Calculated properties

Within HSE06+D3, Br<sub>3</sub>Cl (Amm2, no. 38) is found to have a maximum phonon frequency ω<sub>max</sub> at Γ (HSE06, no NAC) of 255 cm-1.